Calculated properties

Pd2Si [P-62m], Cd dissolved, rich limits set by the pure elements or spontaneous vacancies, ignoring other compounds
functional: DFT-r2SCAN
remark: this method missed its lab check
activation energy for Pd-vacancy-mediated diffusion at equilibrium under Pd-rich conditions, referenced to the most stable site: 4.89 eV
equilibrium activation energy for diffusion by the Pd vacancy mechanism, relative to its most stable site (Si-rich limit): 1.68 eV